DFT results

AuIrLa2 (#166), 193Ir Mössbauer effect
functional: r2SCAN meta-GGA
Ir quadrupole splitting: -0.61 mm/s
Vzz(Ir): -3.99 ×10²¹ V/m²
Ir quadrupolar asymmetry parameter ηQ: 0.00

AuPdMg2 (#123), 197Au Mössbauer effect
functional: r2SCAN meta-GGA
Au quadrupole splitting: 0.97 mm/s
Vzz(Au): 9.12 ×10²¹ V/m²
Au quadrupolar asymmetry parameter ηQ: 0.00

Pd2CuAu (P4/mmm), 197Au Mössbauer spectrum
functional: r2SCAN meta-GGA
Au quadrupole splitting: 0.04 mm/s
Vzz(Au): 0.40 ×10²¹ V/m²
Au quadrupolar asymmetry parameter ηQ: 0.00

BaMnIrP2 (I-4m2), 193Ir Mössbauer spectrum
functional: r2SCAN meta-GGA
Ir quadrupole splitting: 2.42 mm/s
Vzz(Ir): 15.7 ×10²¹ V/m²
Ir quadrupolar asymmetry parameter ηQ: 0.01

Ga11AuBa (#12), 197Au Mössbauer effect
functional: r2SCAN meta-GGA
Au quadrupole splitting: 0.45 mm/s
Vzz(Au): 4.10 ×10²¹ V/m²
Au quadrupolar asymmetry parameter ηQ: 0.48

MgIrIn (P42/mmc), 193Ir Mössbauer spectrum
functional: r2SCAN meta-GGA
Ir quadrupole splitting: -3.35 mm/s
Vzz(Ir): -21.7 ×10²¹ V/m²
Ir quadrupolar asymmetry parameter ηQ: 0.00

ZnIrNb2 (#47), 193Ir Mössbauer effect
functional: r2SCAN meta-GGA
Ir quadrupole splitting: -2.26 mm/s
Vzz(Ir): -13.2 ×10²¹ V/m²
Ir quadrupolar asymmetry parameter ηQ: 0.84

AuCuLa3 (#63), 197Au Mössbauer effect
functional: r2SCAN meta-GGA
Au quadrupole splitting: -0.19 mm/s
Vzz(Au): -1.78 ×10²¹ V/m²
Au quadrupolar asymmetry parameter ηQ: 0.17

Ca2AuZn (Amm2), 197Au Mössbauer spectrum
functional: r2SCAN meta-GGA
Au quadrupole splitting: 1.94 mm/s
Vzz(Au): 17.1 ×10²¹ V/m²
Au quadrupolar asymmetry parameter ηQ: 0.66

NiIrCu (Cmcm), 193Ir Mössbauer spectrum
functional: r2SCAN meta-GGA
Ir quadrupole splitting: 0.21 mm/s
Vzz(Ir): 1.31 ×10²¹ V/m²
Ir quadrupolar asymmetry parameter ηQ: 0.58

YPtAuZn (R3m), 197Au Mössbauer spectrum
functional: r2SCAN meta-GGA
Au quadrupole splitting: 1.83 mm/s
Vzz(Au): 17.2 ×10²¹ V/m²
Au quadrupolar asymmetry parameter ηQ: 0.00

SnIrSr (#12), 193Ir Mössbauer effect
functional: r2SCAN meta-GGA
Ir quadrupole splitting: 4.09 mm/s
Vzz(Ir): 26.3 ×10²¹ V/m²
Ir quadrupolar asymmetry parameter ηQ: 0.24

Au2FeLa6 (#14), 197Au Mössbauer effect
functional: r2SCAN meta-GGA
Au quadrupole splitting: 1.24 mm/s
Vzz(Au): 10.6 ×10²¹ V/m²
Au quadrupolar asymmetry parameter ηQ: 0.81

AgIrF6 (R-3), 193Ir Mössbauer spectrum
functional: r2SCAN meta-GGA
Ir quadrupole splitting: 5.58 mm/s
Vzz(Ir): 36.0 ×10²¹ V/m²
Ir quadrupolar asymmetry parameter ηQ: 0.15

AuV4GeC2 (#187), 197Au Mössbauer effect
functional: r2SCAN meta-GGA
Au quadrupole splitting: -2.28 mm/s
Vzz(Au): -21.5 ×10²¹ V/m²
Au quadrupolar asymmetry parameter ηQ: 0.00

Ag4IrMg5 (#123), 193Ir Mössbauer effect
functional: r2SCAN meta-GGA
Ir quadrupole splitting: 1.35 mm/s
Vzz(Ir): 8.76 ×10²¹ V/m²
Ir quadrupolar asymmetry parameter ηQ: 0.00